DFT results

crystal  symmetry  theory  mean Bader charge on yttrium atoms [e]  mean Bader charge on copper atoms [e]  mean Bader charge on gold atoms [e]
monoclinic Y2CuAu  P21/m, no. 11  r2SCAN meta-GGA  1.63  -1.26  -2.00